Calculated properties

Task: estimate the DFT (PBEsol) result for the (110) surface of Pb2CdSnTe4 (lead cadmium tin telluride) in P4mm, No. 99 (15.8 Å film).
Answer: average DOS within approximately ±0.2 eV of the Fermi level 0.107 states/eV per atom

Task: estimate the MACE-MPA-0 (machine-learned potential) result for a neutral U vacancy in UIrSi3 in I4mm (25-atom cell, from the pure elements).
Answer: energy of formation 2.3 eV

Q: What does PET-MAD-S 1.6 (machine-learned potential) give for Ca4AuSnN2 (calcium gold tin nitride) in Amm2, No. 38?
A: The formation energy per atom is -0.9 eV per atom.

Task: estimate the r2SCAN+rVV10 result for nickel incorporated on the iridium sublattice (Ni_Ir) in TiIrCoAl intermetallic in F-43m, No. 216 (1 in 8).
Answer: average DOS within approximately ±0.4 eV of the Fermi level 0.296 states/eV per atom, spin polarisation of the electronic states near the Fermi level 91.47 %, M_tot per cell 9 Bohr magnetons and largest on-site spin moment 1.319 Bohr magnetons